DFT results

At the BEEF-vdW level, B4AlSb2PAs2 (Imm2, #44) shows a volume of 17.1 A^3/atom.
According to HSEsol, Mg2AgInS4(010) surface (Cm, #8) (4.1 Å thin film) has a conduction band minimum below the vacuum level of 3.49 eV.
At the HSE06 level, MgH2OCl2(100) surface (Pnma, #62) (13.2 Å thin film) shows a slab thickness between the outermost nuclei of 13.29 Å and a shortest interatomic distance of 0.959 Å.
At the PBEsol+DMFT level, a neutral Mn vacancy in HMnCl3 (P-1) (30-atom cell) (remark: not the ground state) shows a largest screened d-shell local moment in the paramagnetic phase of 4.856 Bohr magnetons and a maximum short-time (τ = 0) d-shell moment of 4.870 Bohr magnetons.